{"formula": "orthorhombic Ti3W(001) surface", "sg": "Cmcm, No. 63", "case": "6.6 Å thick film", "xc": "r2SCAN+SOC", "work function [eV]": 4.5}
{"formula": "orthorhombic Ca2Ni2GaC(100) surface", "sg": "Immm, No. 71", "case": "4.0 Å thick film", "xc": "r2SCAN+rVV10", "work function [eV]": 3.5}
{"formula": "rhombohedral Y4PdAg2Ga(10-10) surface", "sg": "R-3m, No. 166", "case": "7.2 Å thick film", "xc": "hybrid DFT (HSE06)", "work function [eV]": 3.1}
{"formula": "tetragonal Ag9Cu(110) surface", "sg": "P4/m, No. 83", "case": "4.5 Å thick film", "xc": "SCAN+rVV10", "remark": "doubtful: the k-mesh, or the interpolation on it, may be too coarse", "work function [eV]": 4.2}
{"formula": "Ti3WIr2", "case": "(110)-oriented film, film thickness ~9 Å, {110}-oriented with respect to the parent cubic axes, Rh in place of the outermost Ir", "xc": "rev-vdW-DF2", "work function [eV]": 4.6}
{"formula": "tetragonal Pd5Au2Te(100) surface", "sg": "I4/mmm, No. 139", "case": "6.1 Å thick film", "xc": "hybrid DFT (HSE06)", "work function [eV]": 4.9}
{"formula": "HfTi3Ga2", "sg": "Pmc21", "case": "(010) surface, 8.3 Å film", "xc": "r2SCAN+SOC", "work function [eV]": 4.3}
{"formula": "rhombohedral Zr2Ti2CN3(11-20) surface", "sg": "R3m, No. 160", "case": "6.3 Å thick film", "xc": "DFT-PBEsol", "work function [eV]": 3.2}